DFT results

Si(110)-Cl surface, reaction GeH2(g) + Cl* → GeH2Cl* (insertion in a surface bond) at a surface Si atom, 1.25 nm² cell; transition-state theory on r2SCAN+rVV10 (remark: not checked against measurements; includes the strain of a crowded layer); log10 of the rate of crossing the barrier in s⁻¹ (from the gas at 1 Torr, per free site, 400 °C): -0.2; log10 of the rate of crossing the barrier in s⁻¹ (from the gas at 1 Torr, per free site, 600 °C): 0.2; log10 of the rate of crossing the barrier in s⁻¹ (from the gas at 1 Torr, per free site, 800 °C): 0.4; log10 of the rate of crossing the barrier in s⁻¹ (from the gas at 1 Torr, per free site, 1000 °C): 0.6; log10 of the rate constant of crossing the barrier in s⁻¹ (from the adsorbed state, 400 °C): 6.8; log10 of the rate constant of crossing the barrier in s⁻¹ (from the adsorbed state, 600 °C): 7.7